Formula & Space group & Case & Functional & Remark & Result \\
\hline
Sc$_{10}$SbAs$_{7}$Se$_{2}$ & Pm & - & PET-OMAD-S (machine-learned potential) & - & bulk modulus B 84 GPa \\
plumboselite (Pb$_{3}$SeO$_{5}$) & Cmc2$_{1}$ & ultrathin sheet, layer number N = 1 & r2SCAN+rVV10 & - & average distance from each atom to its closest neighbor 2.003 angstrom; thickness t measured between outermost atomic centres 5.181 angstrom; lattice parameter a 5.675 angstrom; lattice parameter b 10.55 angstrom \\
AgAu$_{3}$Cu$_{2}$Sn$_{2}$ & Pm & neutral Au-on-Cu antisite (next to 2 Ag, 3 Au, 2 Cu and 3 Sn), vs. pure elements, 32 atoms/cell & hybrid DFT (HSE06) & doubtful: it includes the strain energy of another functional's geometry & formation energy -0.01 eV \\
ferroelectric LN & - & Si atom occupying a Li lattice site, x_Si = 12.5% & DFT (r2SCAN) & - & net μ$_{spin}$ per cell 3 Bohr magnetons; largest local magnetic moment (spin contribution) 0.266 Bohr magnetons \\
Ru4Co3Au2 & Fmm2 & - & DFT-PBEsol & not the ground state & average volume per atom 13.2 Å3/atom \\
Pt$_{3}$Au$_{2}$ & P$\bar{3}$m1 & neutral C in an interstitial position, 35-atom supercell & DFT (r2SCAN) & - & DOS near E$_{F}$ (about ±0.4 eV) 0.711 states/eV per atom \\
W$_{2}$Mo$_{3}$S$_{9}$Se & Cm & - & TASK & doubtful & conduction-band effective mass 0.62 m_0 \\
Nb$_{2}$WSi$_{6}$ & C222 & neutral vacant W site, 36-atom supercell & PBEsol+DMFT & - & maximum PM-phase persistent d-shell moment 0.058 Bohr magnetons; largest instantaneous d-electron local moment 1.713 Bohr magnetons \\
InAl$_{3}$B$_{4}$As$_{8}$ & Cm & S atom occupying an As lattice site (site 6 of 8), 1 out of 24 & DFT (r2SCAN) & - & lattice parameter a 6.531 angstrom; lattice parameter b 3.759 angstrom; length of lattice vector c 24.93 angstrom; ⟨d$_{NN}$⟩ (dopant site, 4-fold coordination) 2.608 angstrom; ΔV$_{atom}$/V$_{atom}$ 1.056 % \\
KGdPdO3 & C2/m & (100) surface, 12.5 Å film & DFT-PBEsol & - & largest local magnetic moment (spin contribution) 6.835 Bohr magnetons \\
Cs$_{2}$SnBr$_{4}$I$_{2}$ & I4/mmm & (100) face, 15.9 Å thin film & hybrid DFT (HSE06) & - & E$_{surf}$ 0.07 J/m^2 \\
Ag$_{7}$Al & P4/mmm & Ni atom occupying an Al lattice site, 1 out of 4 & hybrid DFT (HSE06) & doubtful & substitution energy E$_{sub}$ 1.00 eV \\
Cu2HfSe3 & P21/m & sheet, 2 layers & HISS+SOC & - & conduction-band effective mass 0.40 m_0 \\
LaAg$_{2}$SnGe & I4mm & - & OFR2 & - & DOS near E$_{F}$ (about ±0.2 eV) 0.252 states/eV per atom \\
Co$_{2}$Zn$_{2}$Ga & P4/mbm & (100) face, 5.9 Å thin film & AM05 & - & net spin moment 0.32 μB per atom \\
AuSb2S2 & P-1 & Zn substituting for Au, 1 in 6 & DFT (LDA) & doubtful: it includes the strain energy of another functional's geometry & substitution energy E$_{sub}$ 0.31 eV \\
RuPt$_{12}$Pd$_{3}$ & P4/mmm & - & HSE12 & - & DOS near E$_{F}$ (about ±0.4 eV) 0.934 states/eV per atom \\
Ca$_{3}$Mg$_{2}$Ga$_{4}$ & C2/m & - & DFT-PBEsol & - & average volume per atom 23.3 Å3/atom \\
Ca$_{3}$Ag$_{3}$As$_{2}$Sb & P31m & neutral Ag-on-As antisite, vs. pure elements, 27 atoms/cell & vdW-DF-cx & doubtful: it includes the strain energy of another functional's geometry & formation energy 2.80 eV \\
Zn$_{3}$In$_{2}$Ge$_{3}$N$_{8}$ & Pm & O atom occupying a N lattice site (site 2 of 8), 1 out of 16 & vdW-DF2 & doubtful: it includes the strain energy of another functional's geometry & substitution energy E$_{sub}$ -1.70 eV \\
Sc$_{3}$Zn$_{2}$Ga & P4/mmm & - & DFT (LDA) & - & DOS near E$_{F}$ (about ±0.2 eV) 0.852 states/eV per atom \\
TiNbCo$_{4}$Al$_{2}$ & P$\bar{4}$m2 & Ag atom occupying a Ti lattice site, 1 out of 4 & vdW-DF & - & DOS near E$_{F}$ (about ±0.4 eV) 0.793 states/eV per atom \\
BaZrWN$_{4}$ & P2$_{1}$/m & neutral W-on-Zr antisite, vs. pure elements, 28 atoms/cell & hybrid DFT (HSE06) & - & formation energy 5.20 eV \\
AgHg$_{2}$AlS$_{4}$ & I$\bar{4}$2m & Cd atom occupying an Ag lattice site, 1 out of 5 & hybrid DFT (HSE06) & doubtful: it includes the strain energy of another functional's geometry & substitution energy E$_{sub}$ 0.24 eV \\